First-principles data

Formula & Symmetry & Case & Functional & Directional harmonic mean hole mass ⟨1/m_h*⟩⁻¹ [mₑ] & E_strain [meV/atom] & Applied uniaxial stress (σ > 0 for tension) [GPa] \\
\hline
WSeS & P-3m1 & +2.4% uniaxial strain along [1-100], other dimensions held & PBE+D3(BJ) & 0.708 & 7.037 & 5.042 \\